DFT results

1. Zn$_2$GaTaN$_4$ in Pbca: r2SCAN shear modulus μ 67 GPa, modulus of elasticity in tension 178 GPa
2. Cu$_3$Sc$_5$In$_2$S$_{10}$ in P3m1: r2SCAN+rVV10 D$_{calc}$ 4.08 g/cm^3, atomization energy per atom 4.99 eV/atom
3. Sc$_2$TaGaC$_2$ in P6$_3$/mmc: r2SCAN formation energy -0.79 eV/atom
4. (100) β-ferric molybdate surface, slab: large: the study of adsorption in HSE06 (starting from r2SCAN's structures) HSE06 adsorption energy of OH 2.72 eV
5. (100) Mg$_2$ZrO$_4$ surface in C2/m: r2SCAN specific surface energy 0.80 J/m^2
6. c-boron nitride: r2SCAN+D4 shear modulus μ 408 GPa, modulus of elasticity in tension 912 GPa [observed: shear modulus 405 GPa (cubic (c-BN)), Young's modulus 850 GPa (cubic, polycrystal, bulk, 100 nm indent depth, nanoindentation)]
7. LiThCu4 in F-43m, (311) surface: r2SCAN specific surface energy 1.37 J/m^2
8. Bi$_6$Mg$_{16}$O$_{25}$ in C2/m: r2SCAN+U D$_{calc}$ 6.06 g/cm^3
9. SrSiN$_2$ in P2$_1$/c: r2SCAN net magnetic moment μ 0.00 Bohr magnetons per atom
10. alpha-NaFeO2-type SrHfN$_2$: r2SCAN D$_{calc}$ 8.56 g/cm^3, decomposition energy ΔE$_d$ (compound minus competing phases) 17 meV per atom, atomization energy per atom 6.03 eV/atom
11. CuInPb$_2$ in Ccce: r2SCAN formation energy 0.04 eV/atom
12. YZr2TaSnC3 in P63mc, (0001) surface: r2SCAN specific surface energy 1.64 J/m^2
13. (100) KBaScMoO$_6$ surface in F-43m: r2SCAN specific surface energy 1.04 J/m^2
14. Y3ZrPt12 in P4/mmm, (112) surface: r2SCAN vacuum work function 4.27 eV
15. Rh5Cu3Ga11 in R3m: r2SCAN V/N 14.9 Å³ per atom
16. MoHg$_7$As$_6$P$_6$O in P1: r2SCAN+rVV10 largest atom-resolved magnetic moment 1.57 μB, μ$_{0M}$ 0.00 T
17. (210) Ag$_4$(SO$_4$)Te surface in P2$_1$3: r2SCAN specific surface energy 0.42 J/m^2
18. La$_4$GaIr$_3$O$_{12}$ in P-1: r2SCAN D$_{calc}$ 9.23 g/cm^3, atomization energy per atom 6.10 eV/atom
19. Nb$_4$Al$_4$Si$_2$C$_9$ in P-3m1: r2SCAN formation energy -0.35 eV/atom
20. Y$_8$C$_3$N in R-3m: r2SCAN+rVV10 shear modulus μ 33 GPa, modulus of elasticity in tension 85 GPa
21. LaPI in C2/m: vdW-DF3-opt2 V/N 33.2 Å³ per atom
22. Li2Mg11Cd4Ge2Te18 in C222: r2SCAN calculated E$_g$ 1.61 eV
23. (150) In$_3$Al$_7$Sb$_{10}$ surface in C222: r2SCAN+rVV10 specific surface energy 0.70 J/m^2
24. (10-14) Ca$_2$Fe$_6$O$_{11}$ surface in R32: r2SCAN+U (remark: may be polar) specific surface energy 1.22 J/m^2